First-principles data

C7H6N2O8 (space group No. 5) | r²SCAN+rVV10 | linear pressure coefficient of Eg -128 meV/GPa | theoretical band-gap deformation potential dE_g/d ln V 2.28 eV | theoretical rate of change of the minimum vertical gap with the natural logarithm of volume 1.80 eV | modulus of hydrostatic compression 17.8 GPa